Computed values

According to r2SCAN with HSE06 band edges, Mg on Pt's site in Mg2Pt3O8 [C2/m] (site 2a at 0 0 0, in equilibrium with the phases into which the crystal would decompose) has an E_form at the VBM (q = -2) of 3.36 eV.
According to r2SCAN+U, the (0001) surface of MnPtF6 [R-3] (ending in half a plane of Mn over 3 F) has an occupied surface-state energy referenced to the valence band top of 0.43 eV and an average surface stress (fxx + fyy)/2 (positive in tension) of -1.0 N/m.